hexagonal Nb₂GaC(101̄0)/tetragonal SnO₂(110) junction | r2SCAN+rVV10 (remark: this method failed a lab check: work of separation) | work of interfacial separation 1.99 J/m²
IrO₂(101) (rutile type) with a TiAl(101) overlayer | r2SCAN+rVV10 (remark: this method failed its lab check) | work of separation (WoS) 5.28 J/m² | min(W_sep, 2γ_metal) 4.09 J/m² | Young contact angle θY 0 degrees